Computed values

a-InGaZnO4 (cooling rate 270 K/ps), In atom (with a share of the trapped electrons; neighbours O at 2.08, 2.11 and 2.21 Å; nearest metal Ga at 2.74 Å; 1.24 Å from the defect) at an O vacancy (charge 0; the missing O was bonded to 1 In, 2 Ga and 1 Zn; nearest metals In at 1.2 Å, Ga at 1.7 Å, Ga at 2.3 Å, Zn at 2.6 Å and In at 3.6 Å); r²SCAN (remark: not checked against measurements; a learned potential made the glass; with the core hole its sign may differ); initial-state In 1s core-level binding energy shift relative to the In average in the defect-free film 0.34 eV; In 1s binding energy shift without final-state effects, relative to the same atom in the absence of the defect 0.53 eV